MnCa2O2Cl2 [I4/mmm] by r²SCAN -> calculated Eg 0.0 eV
AlGa4PSb4 [R3m] by HISS (remark: doubtful) -> calculated Eg 0.2 eV
K3Ga3S3Te2Se [P31m] by mTASK -> calculated Eg 0.0 eV
HfZr2TiO8 [Cmmm] by HSE -> calculated Eg 4.2 eV
SrPtO3 [Imma], +1% biaxial strain in the (100) plane by GGA-PBEsol -> calculated Eg 0.2 eV
Ta2Zr2SiGe [Imma], -1% biaxial strain in the (001) plane by OFR2 -> calculated Eg 0.0 eV
CsIBr2 (cesium dibromoiodide) [P63/mmc] by GGA-PBEsol -> calculated Eg 2.1 eV
VMnSe4 [P2/m] by r2SCAN+rVV10 -> calculated Eg 0.0 eV
In2Ba3As3P [C2], at 4 GPa by HISS -> calculated Eg 1.8 eV
AlGaNAs [P2221], +1% biaxial strain in the (010) plane by r²SCAN -> calculated Eg 0.0 eV
TiV2Ru [F-43m], at 3 GPa by WC -> calculated Eg 0.0 eV
ZrTiBSe [P-6m2] by HSE -> calculated Eg 0.0 eV
RhBa4AsCl2 [P2/m] by sX-LDA -> calculated Eg 0.8 eV
Rh3Sc [P63/mmc] by r2SCAN+rVV10 -> calculated Eg 0.0 eV
rhombohedral BFO, -2% biaxial strain in the (10-10) plane by PBEsol+SOC -> calculated Eg 0.8 eV
SnIrCa [P4/nmm], at 6 GPa by AM05 -> calculated Eg 0.0 eV